Calculated properties

Compound & System & Method & Remark & Result \\
\hline
H at the Σ11 (113)[1-10] symmetric tilt grain boundary in fcc Ag & one solute atom per 0.70 nm² & GGA-PBEsol & only its sign in r2SCAN was checked against measurements & Rice-Wang strengthening energy per solute atom (positive = strengthening, negative = embrittling), solute in its most stable site on either fracture surface -0.38 eV \\
interstitial O at the coincidence interface of Si-terminated CoSi2(111) with N-terminated WC-type TaN(0001) & one solute atom per 0.86 nm², matched at 7:12 surface cells, rotated by 10.9°, TaN strained by -2.2% and -2.2% & r2SCAN meta-GGA & this method missed its lab check; an idealized interface, with no sites tried inside the TaN; a lower structure may exist; the clean interface may be only metastable; the fracture surfaces are metastable; a lower, rearranged form isn't counted; the conductor would break within itself first & Rice-Wang change in cleavage work per impurity atom (negative when embrittling), impurity left on the CoSi2 side of the cleaved interface 0.34 eV; change in ideal work of separation per unit area on solute segregation, solute remaining on the CoSi2 surface 0.06 J/m^2 \\
Ir(111)/Si-terminated 3C-SiC(111) coincidence interface containing Sn & solute coverage 1 atom per 0.77 nm², 4:3 coincidence cell, 30° rotation, SiC strained 1.9% and 1.9% & RPBE & the same calculation in r2SCAN missed its lab check; an idealized interface, with no sites tried inside the SiC; the conductor would break within itself first & Δ(2γ_int) per solute atom in the Rice-Wang model, solute on the Ir fracture surface (negative = embrittling) -1.26 eV \\
Al_Si at the (114)[1-10] symmetric tilt grain boundary in C11b MoSi2 & 1 solute atom per 0.81 nm² & RPBE & not checked against measurements; the fracture surfaces are metastable & change in Griffith work of interfacial separation per solute atom (Rice-Wang, negative if embrittling), solute kept at the site where cleavage finds it 0.21 eV \\